Simulation summary

| Crystal | Space group | Case | Functional | Formation energy E_f [eV] |
|---|---|---|---|---|
| trigonal Mg1 O2 Zn1 | P3m1, #156 | neutral V_Zn center (site 1 of 2), relative to the pure elements, supercell of 32 atoms | PBEsol | 5.63 |